* wurtzite GaN (P63mc), Mn on Ga's site next to interstitial Li, charge 0, spin 5/2, about Cs symmetry, nucleus: Ga with 4 N at 1.90 to 2.02 Å and 1 Li at 2.33 Å, 3.42 Å from the atom with the most spin, mean of 2 alike: DD-PBE0 on HSE06 geometries (remark: the isotropic part lacks core polarization) gallium-69 contact hyperfine constant 13.1 MHz, anisotropic part (A∥ − a_iso)/2 of the ⁶⁹Ga hyperfine interaction 0.71 MHz
* beta-gallia (C2/m), defect pair of a Be dopant on a Ga site and an In dopant on a Ga site (Be_Ga–In_Ga), charge +1, spin 1, on the Ga site with 4 O at a mean 1.84 Å and the Ga site with 6 O at a mean 2.00 Å, about C1 symmetry, nucleus: Ga with 4 O at 1.82 to 1.93 Å, 3.2 Å from the atom with the most spin: HSE (remark: the isotropic part lacks core polarization) gallium-69 contact hyperfine constant -31.9 MHz, anisotropic part (A∥ − a_iso)/2 of the ⁶⁹Ga hyperfine interaction 0.57 MHz
* zincblende GaP, gallium-site technetium, charge -1, spin 1/2, about C3v symmetry, nucleus: Ga with 4 P at 2.34 to 2.37 Å, 3.93 Å from the atom with the most spin, mean of 3 alike: PBEsol on HSE06 geometries (remark: the isotropic part lacks core polarization) gallium-69 contact hyperfine constant 261 MHz, anisotropic part (A∥ − a_iso)/2 of the ⁶⁹Ga hyperfine interaction 5.94 MHz
* zincblende gallium(III) arsenide, Pt dopant on a Ga site (Pt_Ga), charge 0, spin 3/2, about Td symmetry, nucleus: Ga with 4 As at 2.45 to 2.46 Å, 6.92 Å from the atom with the most spin, mean of 12 alike: HSE (remark: the ground state is unsure; the isotropic part lacks core polarization) gallium-69 contact hyperfine constant 1.27 MHz, anisotropic part (A∥ − a_iso)/2 of the ⁶⁹Ga hyperfine interaction 0.18 MHz